Computed values

LaLu3Se4F4 [Imm2] by DFT-PBEsol => formation energy per atom -2.79 eV per atom
FeRu3Al4 [P4/mmm] by DFT-HSE06 => calculated energy gap 0.00 eV